crystal & system & functional & force on Cu at 13.57 fs (positive back toward the surface) [eV/Å] & force on Cu at 24.73 fs (positive back toward the surface) [eV/Å] & force on Cu at 38.92 fs (positive back toward the surface) [eV/Å] & force on Cu at 54.69 fs (positive back toward the surface) [eV/Å] & force on Cu at 69.46 fs (positive back toward the surface) [eV/Å] & force on Cu at 90.45 fs (positive back toward the surface) [eV/Å] \\
\hline
initially bare Cu(111), then modified (added O: 1.5 per nm²) & recoil ejection of Cu from the surface, kick along the outward normal to the Cu atom, which has 9 Cu-Cu and 1 Cu-O bonds to the surface and lies 1.09 Å below the highest atom, 0.66 nm² cell at 0 K, one trajectory after a recoil of 6.243 eV & r2SCAN molecular dynamics & 1.66 & 1.09 & 1.62 & 1.89 & 1.70 & 1.62 \\